Calculated properties

r2SCAN predicts that ZnSi2N2 (Pbca) has a mass per unit volume of 3.19 g cm⁻³, an energy above the convex hull of competing phases of 333 meV per atom and an atomization energy per atom of 4.64 eV/atom.

r2SCAN+rVV10 predicts that La2TiTe4Se (Pnma) has a mass per unit volume of 6.73 g cm⁻³, an energy above the convex hull of competing phases of 20 meV per atom and an atomization energy per atom of 4.84 eV/atom.

r2SCAN+rVV10 predicts that Bi2SeS2 (R-3m) has a mass per unit volume of 6.86 g cm⁻³, an energy above the convex hull of competing phases of 42 meV per atom and an atomization energy per atom of 3.20 eV/atom.

r2SCAN+rVV10 predicts that 1T-VS2 (P-3m1) has a mass per unit volume of 3.62 g cm⁻³, an energy above the convex hull of competing phases of 27 meV per atom, an atomization energy per atom of 4.73 eV/atom and an electronic density of states at the Fermi level N(EF) of 0.15 per eV per atom.

r2SCAN gives BiCuCl4 (P21/c) a mass per unit volume of 4.14 g cm⁻³, an energy above the convex hull of competing phases of 25 meV per atom and an atomization energy per atom of 2.82 eV/atom.

r2SCAN gives TmZrGa4 (Imm2) a mass per unit volume of 8.17 g cm⁻³, an energy above the convex hull of competing phases of 26 meV per atom and an electronic density of states at the Fermi level N(EF) of 0.35 per eV per atom.

r2SCANh gives NaAg16Hg6RuSi8O32 (C2) a mass per unit volume of 6.96 g cm⁻³ and an energy above the convex hull of competing phases of 89 meV per atom.

r2SCAN gives Sm3AlS6 (Cmc21) a mass per unit volume of 4.63 g cm⁻³ and an energy above the convex hull of competing phases of -4 meV per atom.

r2SCAN predicts that La2Ti3O9 (I23) has a mass per unit volume of 5.03 g cm⁻³, an energy above the convex hull of competing phases of 103 meV per atom and an atomization energy per atom of 6.87 eV/atom.

r2SCAN predicts that Zr4Mo3C2N2 (I4/mmm) has a mass per unit volume of 7.85 g cm⁻³, an energy above the convex hull of competing phases of 58 meV per atom, an atomization energy per atom of 6.92 eV/atom and an electronic density of states at the Fermi level N(EF) of 0.31 per eV per atom.

r2SCAN gives AlW3N6 (P63/mcm) a mass per unit volume of 10.06 g cm⁻³, an atomization energy per atom of 6.08 eV/atom and an electronic density of states at the Fermi level N(EF) of 0.42 per eV per atom.

r2SCAN gives RuPdZnTe (P-4m2) a mass per unit volume of 8.41 g cm⁻³, an energy above the convex hull of competing phases of 268 meV per atom, an atomization energy per atom of 3.71 eV/atom and an electronic density of states at the Fermi level N(EF) of 0.44 per eV per atom.

r2SCAN+rVV10 predicts that RbZr4Cl5 (P2/c) has a mass per unit volume of 4.18 g cm⁻³, an energy above the convex hull of competing phases of 24 meV per atom, an atomization energy per atom of 4.83 eV/atom and an electronic density of states at the Fermi level N(EF) of 0.10 per eV per atom.

PBEsol gives YbNiBi2 (P4/nmm) a mass per unit volume of 11.64 g cm⁻³ and an electronic density of states at the Fermi level N(EF) of 0.65 per eV per atom.

r2SCAN gives MoO3 (P212121) a mass per unit volume of 4.20 g cm⁻³, an energy above the convex hull of competing phases of 10 meV per atom and an atomization energy per atom of 5.60 eV/atom. Experiment gives MoO3 (Pnma) a density of 4.69 g/cm³ (298 K). Experiment gives MoO3 (rhombic, Pnma) a cohesive energy of 5.5367 eV per atom (0 K).

r2SCAN predicts that Cs4K3Ge13 (P3m1) has a mass per unit volume of 3.16 g cm⁻³, an energy above the convex hull of competing phases of 130 meV per atom, an atomization energy per atom of 2.88 eV/atom and an electronic density of states at the Fermi level N(EF) of 0.48 per eV per atom.

r2SCAN predicts that Li4CaCr3O12 (I-42d) has a mass per unit volume of 3.06 g cm⁻³ and an atomization energy per atom of 4.85 eV/atom.

r2SCAN+rVV10 predicts that Ag2HgSnSe3S (Cm) has a mass per unit volume of 6.27 g cm⁻³, an energy above the convex hull of competing phases of 24 meV per atom and an atomization energy per atom of 2.98 eV/atom.

r2SCAN predicts that rocksalt sodium fluoride (Fm-3m) has a mass per unit volume of 2.87 g cm⁻³, an energy above the convex hull of competing phases of -623 meV per atom and an atomization energy per atom of 3.93 eV/atom. Experimentally, NaF (Fm-3m) has a density of 2.78 g/cm³ (villiaumite) and a cohesive energy of 760 kJ/mol (atomization energy of the solid, per formula unit).

r2SCAN gives TaNb2SnC2 (P63/mmc) a mass per unit volume of 9.97 g cm⁻³, an energy above the convex hull of competing phases of 32 meV per atom, an atomization energy per atom of 7.07 eV/atom and an electronic density of states at the Fermi level N(EF) of 0.40 per eV per atom.

r2SCAN+rVV10 gives Sn(SeO3)2 (tin(IV) selenite) (P-3) a mass per unit volume of 4.77 g cm⁻³, an energy above the convex hull of competing phases of 46 meV per atom and an atomization energy per atom of 4.02 eV/atom. Experiment gives Sn(SeO3)2 (α, cubic, Pa-3) a density of 4.534 g/cm³ (single crystal, calculated from X-ray cell).

r2SCAN predicts that TiV2CrTc2 (Cmmm) has a mass per unit volume of 7.97 g cm⁻³, an energy above the convex hull of competing phases of 99 meV per atom, an atomization energy per atom of 5.31 eV/atom and an electronic density of states at the Fermi level N(EF) of 0.63 per eV per atom.

r2SCAN gives LuPuO4 (Fddd) a mass per unit volume of 10.93 g cm⁻³, an energy above the convex hull of competing phases of 14 meV per atom and an atomization energy per atom of 6.62 eV/atom.

r2SCAN+rVV10 predicts that Na2Zn2Al7P9 (Imm2) has a mass per unit volume of 2.61 g cm⁻³, an energy above the convex hull of competing phases of 38 meV per atom and an atomization energy per atom of 3.84 eV/atom.